Calculated properties

## cubic RuZn7 in No. 225, +2% [001] uniaxial strain, lateral dimensions fixed
r2SCAN results
mean density of states in a window of roughly ±0.2 eV centred on EF: 0.475 states/eV per atom
axial stress under uniaxial loading (tensile positive): 3.431 GPa